1. bare W(110) surface, reaction MoOCl4 → MoOCl3* + Cl* at a full inhibitor layer of trimethoxy(propyl)silane (bound by Si(nPr)(OMe)3 → SiC5H13O2* + CH2O* + ½ H2; 2.0 per nm²), 1.48 nm² of surface per supercell: r2SCAN+rVV10 (remark: not checked against measurements; the inhibitors move aside, over an unknown barrier) energy of the transition state with respect to the separated reactants -2.40 eV
2. non-crystalline Al2O3 with 7.2 surface OH groups per square nanometer, reaction Mo(CO)6 → Mo(CO)5* + CO at a full inhibitor layer of ethanethiol (bound by EtSH + OH* → C2H5S* + H2O; 4.5 per nm²), 1.11 nm² of surface per supercell: HSE06-D3(BJ)//r2SCAN+rVV10 (remark: not checked against measurements; from a constrained structure, not a true saddle; one patch of a glass that a learned potential made; the slab has a lower form) energy of the transition state with respect to the separated reactants 2.29 eV, activation barrier relative to the adsorbed state 2.84 eV
3. amorphous SiO2 with a methylated surface, used as a model of SiOCH, having 2.8 Si-CH3 and 1.4 OH per square nanometer, reaction O-H* + MoO2Cl2 → O-MoO2Cl* + HCl at a full inhibitor layer of butylphosphonic acid (bound by BuPO3H2 + OH* → PC4H10O3* + H2O; 0.7 per nm²), 1.45 nm² of surface per supercell: optB88-vdW//r2SCAN+rVV10 (remark: not checked against measurements; an unconfirmed saddle; one patch of a glass that a learned potential made; the slab may have a lower form) energy of the transition state with respect to the separated reactants 0.50 eV, activation barrier relative to the adsorbed state 1.48 eV
4. bare Ru(0001), reaction [C2F3O2]* + Ru(tmm)(CO)3 → [C2F3O2]Ru(tmm)(CO)2* + CO (Ru(tmm)(CO)3 = tricarbonyl(trimethylenemethane)ruthenium) at a full inhibitor layer of CF3COOH (bound by CF3COOH → C2O2F3* + ½ H2; 6.3 per nm²), 1.57 nm² cell: r2SCAN+rVV10 (remark: not checked against measurements; a higher saddle may lie on the way; a spectator ligand has slipped on or left its metal) energy of the transition state with respect to the separated reactants 2.73 eV, activation barrier relative to the adsorbed state 3.09 eV
5. non-crystalline HfO2 with 6.7 surface OH groups per square nanometer, reaction O-H* + Hf(NMe2)4 → O-Hf(NMe2)3* + HNMe2 (Hf(NMe2)4 = tetrakis(dimethylamido)hafnium) at a full inhibitor layer of benzenethiol (bound by PhSH + OH* → C6H5S* + H2O; 4.2 per nm²), 1.19 nm² of surface per supercell: HSE06-D3(BJ)//r2SCAN+rVV10 (remark: not checked against measurements; from a constrained structure, not a true saddle; one patch of a glass that a learned potential made) energy of the transition state with respect to the separated reactants 2.33 eV, activation barrier relative to the adsorbed state 3.16 eV, ETS(inhibited) − ETS(uninhibited), each at its best site 4.39 eV
6. hydroxylated m-ZrO2(-111) with 4.5 bridging OH/nm², reaction O-[C4H12NSi]* + Hf(NMe2)4 → O-Hf(NMe2)3* + [C4H12NSi]NMe2* (Hf(NMe2)4 = tetrakis(dimethylamido)hafnium) at a full inhibitor layer of bis(dimethylamino)dimethylsilane (bound by SiMe2(NMe2)2 + H* → SiC4H12N* + C2H7N; 2.3 per nm²), less one molecule per cell,, 1.33 nm² of surface per supercell: optB88-vdW//r2SCAN+rVV10 (remark: not checked against measurements; an unconfirmed saddle) energy of the transition state with respect to the separated reactants 1.68 eV, activation barrier relative to the adsorbed state 3.64 eV
7. bare Mo(110) surface, reaction Hf(NMe2)4 → Hf(NMe2)3* + NMe2* (Hf(NMe2)4 = tetrakis(dimethylamido)hafnium) at a full inhibitor layer of trimethoxy(propyl)silane (bound by Si(nPr)(OMe)3 → SiC5H13O2* + CH2O* + ½ H2; 2.0 per nm²), 1.54 nm² of surface per supercell: optB88-vdW//r2SCAN+rVV10 (remark: not checked against measurements; an unconfirmed saddle; the inhibitors move aside, over an unknown barrier) energy of the transition state with respect to the separated reactants 0.74 eV, activation barrier relative to the adsorbed state 1.72 eV, ETS(inhibited) − ETS(uninhibited), each at its best site 3.49 eV
8. hydrogenated amorphous silicon carbon nitride (SiCN:H) with 39 at.% H (model composition Si36N22C28H54), reaction Si-CH3 + CH3OH → Si-OCH3 + CH4 of one molecule with one Si-CH3 bond, one site chosen for a low-lying product: 1.86 Å bond, attacked Si with 1 H, 2 N and 1 C neighbors, leaving C with 3 H and 1 Si neighbors, angles to the bond 105°, 107° and 120°: r2SCAN+rVV10 (remark: barely checked against measurements; the glass is a bond-switching model; probably about 0.2 eV too low, to judge by coupled cluster on molecules) relative TS energy ΔETS (w.r.t. the gas-phase reactant and guest-free glass) 2.07 eV, activation energy relative to the molecule's lowest-energy state next to the bond 2.48 eV
9. non-crystalline Ta2O5 with 4.7 surface OH groups per square nanometer, reaction O-H* + HfCl4 → O-HfCl3* + HCl at a full inhibitor layer of trimethoxy(propyl)silane (bound by Si(nPr)(OMe)3 + H* → SiC5H13O2* + CH4O; 1.6 per nm²), 1.27 nm² of surface per supercell: HSE06-D3(BJ)//r2SCAN+rVV10 (remark: not checked against measurements; one patch of a glass that a learned potential made; the slab has a lower form) energy of the transition state with respect to the separated reactants -0.85 eV, activation barrier relative to the adsorbed state 0.78 eV, ETS(inhibited) − ETS(uninhibited), each at its best site 0.71 eV, reaction energy before product desorption, relative to the separated reactants -1.24 eV, reaction energy including product desorption, relative to the separated reactants -0.85 eV
10. amorphous Si3N4 with 4.3 NH2 and 4.3 NH per nm², reaction [C2H3O2]* + MoO2Br2 → Br* + [C2H3O2]MoO2Br at a full inhibitor layer of acetic acid (bound by AcOH + NH2* → C2H3O2* + NH3; 4.3 per nm²), 1.16 nm² cell: HSE06-D3(BJ)//r2SCAN+rVV10 (remark: not checked against measurements; from a constrained structure, not a true saddle; its edge-sharing tetrahedra may be unusually reactive; one patch of a glass that a learned potential made; the slab has a lower form) energy of the transition state with respect to the separated reactants 1.31 eV, activation barrier relative to the adsorbed state 2.46 eV
11. organosilicate glass (SiCOH) with two methyl groups to three Si (modelled as Si27C18O45H54), reaction Si-CH3 + CH3OH → Si-OCH3 + CH4 of one molecule with one Si-CH3 bond, at one 1.83 Å bond picked as typical, with the attacked Si bonded to 3 O and 1 C, and the leaving C to 3 H and 1 Si at angles of 108°, 111° and 113° to the bond: rev-vdW-DF2 on r2SCAN+rVV10 geometries (remark: barely checked against measurements; the glass is a bond-switching model; probably about 0.2 eV too low, to judge by coupled cluster on molecules) relative TS energy ΔETS (w.r.t. the gas-phase reactant and guest-free glass) 1.79 eV, activation energy relative to the molecule's lowest-energy state next to the bond 1.75 eV
12. wurtzite CoO(0001) with 5.7 bridging OH per nm² (a model of cobalt's native oxide), reaction [C2H3O2]* + Ru(EtCp)2 → EtCp* + [C2H3O2]Ru(EtCp)* (Ru(EtCp)2 = bis(ethylcyclopentadienyl)ruthenium) at a full inhibitor layer of acetic acid (bound by AcOH + OH* → C2H3O2* + H2O; 5.7 per nm²), less one molecule per cell,, 1.40 nm² cell: rev-vdW-DF2//r2SCAN+rVV10 (remark: not checked against measurements; from a constrained structure, not a true saddle; this method nearly closes the oxide's gap) energy of the transition state with respect to the separated reactants 4.12 eV, activation barrier relative to the adsorbed state 4.77 eV
13. bare (100) face of TiN, reaction Ru(EtCp)(dmpd) → Ru(EtCp)* + dmpd* (Ru(EtCp)(dmpd) = (2,4-dimethylpentadienyl)(ethylcyclopentadienyl)ruthenium) at a full inhibitor layer of pyridine (bound by pyridine → C5H4N* + ½ H2; 4.5 per nm²), less one molecule per cell,, 1.78 nm² of surface per supercell: rev-vdW-DF2//r2SCAN+rVV10 (remark: not checked against measurements; a structure isn't fully relaxed; from a constrained structure, not a true saddle) energy of the transition state with respect to the separated reactants 6.75 eV, ETS(inhibited) − ETS(uninhibited), each at its best site 6.37 eV